Simulation summary

| Compound | Space group | Functional | Remark | Lowest optical phonon at the zone centre (negative if imaginary) [cm⁻¹] |
|---|---|---|---|---|
| Ta2MoCo6Al3 | P4/mmm | EAM (force field) | doubtful: it relaxed to a cell whose proportions differ from the given one's by over 8% | 39.92 |
| Ag$_{2}$IrBr$_{6}$ | Fm$\bar{3}$m | PET-OMat-S (machine-learned potential) | - | -83.13 |